First-principles data

AsCl2Br (P1), at 6 GPa / HSE06+D3 / lowest ω_opt(Γ) (< 0 if imaginary): 73.82 cm⁻¹